Calculated properties

Li₆TiSi [#129] / DFT-r2SCAN / calculated electronic band gap 0.00 eV
Ga₆Se [#123] / DFT-r2SCAN / calculated electronic band gap 0.00 eV
CuAu₃Te₄ [#12] / DFT-HSE06 / calculated electronic band gap 0.00 eV
CrSbO₃ [#148] / r2SCAN+U+rVV10 / calculated electronic band gap 2.66 eV